Calculated properties

When Ag at the (10-13)[1-210] symmetric tilt grain boundary in hcp Ru (1.5 solute atoms per nm²) is calculated with PBEsol (remark: the same calculation in r2SCAN missed its lab check), the segregation energy at the most favorable segregation site, referenced to the lowest-energy bulk Ru site (negative means segregation is favorable) is -0.71 eV.